DFT results

diamond cubic Si in Fd-3m, B on Si's site next to interstitial Mn, charge +1, spin 5/2, about C3v symmetry, nucleus: Si with 4 Si at 2.35 to 2.36 Å, 4.84 Å from the atom with the most spin, mean of 3 alike / DD-PBE0 on HSE06 geometries (remark: the isotropic part lacks core polarization) / isotropic ²⁹Si hyperfine coupling a -3.14 MHz / axial ²⁹Si hyperfine coupling b (A∥ = a + 2b) -0.88 MHz